Simulation summary

Formula, Symmetry, Case, Theory, Remark, Result
a regular Si-N bond near the interface of nitrided SiO2 on the polar faces of 4H-SiC, -, "0.3 Å into the amorphous SiO2 from interface 1, the Si face, (0001), of 4H-SiC against nitrided SiO2, total charge 0, reaction: among the atoms of Si-N + HCl, a step that breaks Si-C and Cl-H and forms Si-Cl, Si-C and N-H", RPBE, "one path at one site in one model; a more direct path may be much lower; more than one step, with one saddle converged; the reactants have a lower arrangement; not checked against measurements", forward barrier 0.37 eV
(2×1)-reconstructed Si0.5Ge0.5(100) with each dimer atom capped by a single Cl, -, "surface Cl atom (bonded to Mo of the adsorbate; 0.8 Å below the adsorbate-free surface's top heavy atom) beside reacted MoO2Cl2 (turned into Cl3MoO2 (with Cl from the slab, on Si)), at a coverage of 0.82/nm²", HSE06 ΔSCF on r2SCAN+rVV10 geometries, "its lab check passed, but had no case like this; one random arrangement of the alloy; other products may be lower; less sure, as electrons probably drifted into a level that the hole pulls down", "core-level Cl 2p3/2 binding energy (from the vacuum level of the adsorbate-free surface, calibrated to one measured line) 204.18 eV"
pristine Au(111), -, "ordered monolayer of the alcohol C4H10O (R-OH → RO* + ½ H2, R = butyl), grafting density 4.58 molecules/nm², 1 per simulation cell", r2SCAN+rVV10 on rev-vdW-DF2 geometries, this kind of calculation missed its lab check; such changes were mostly too negative; without the herringbone reconstruction, change in work function on coating -0.78 eV
gallium(III) arsenide, -, "nitrogen in an interstitial position (N(i)), charge +1, Cs symmetry, local vibrational mode: the 3rd highest of 3", PBEsol at r2SCAN's lattice, the structure may be metastable in r2SCAN; may lie within the host's longitudinal optical band, "harmonic wavenumber (64-site cell, one k-point) 302 cm-1"
reaction Rh(EtCp)(cod)* → Rh(cod)* + (EtCp)* on Rh(211) precovered with 7.9 NH per nm², -, "1.78 nm² cell, cod: 1,5-cyclooctadiene", harmonic transition-state theory on rev-vdW-DF2, "this method missed its lab check on clean surfaces' barriers; only an estimate, as no saddle converged; may be too fast, as any rise to the separated fragments isn't counted", log10 of the forward rate constant in s⁻¹ (200 °C) 1.0; log10 of the forward rate constant in s⁻¹ (300 °C) 3.0; log10 of the forward rate constant in s⁻¹ (400 °C) 4.4
normal In-O bond in the near-interface region of Al2O3 on cation-terminated In0.5Ga0.5As(001), -, "0.5 Å into the amorphous Al2O3 from interface 1, the upper cation-terminated (001) face of In0.5Ga0.5As against Al2O3, total charge 0, reaction: among the atoms of In-O + HF, a step that breaks In-O and F-H and forms O-H", r2SCAN, one path at one site in one model; a more direct path may be much lower; not checked against measurements, forward barrier 0.05 eV; reverse barrier 1.13 eV
monoclinic hafnium dioxide, P21/c, "complex formed by a sulfur dopant on an oxygen site and a vacant oxygen site (SO–VO), charge +1, spin 1/2, on the O site with 3 Hf at a mean 2.08 Å and the O site with 3 Hf at a mean 2.08 Å, about C1 symmetry, nucleus: Hf with 7 O at 2.04 to 2.24 Å, 3.89 Å from the atom with the most spin", r2SCAN on HSE06 geometries, -, net spin on the atom (in its Voronoi cell) 0.007 electrons
diffusion of copper in bulk aluminum, -, -, RPBE, the same calculation in r2SCAN missed its lab check, activation energy including any defect formation 1.14 eV